{"compound": "CuInP2S6-type CuBiP2Se6 monolayer", "system": "coherent switching, fixed cell", "method": "r2SCAN meta-GGA", "remark": "not checked against measurements", "switching barrier [meV per 10-atom cell]": 99.79}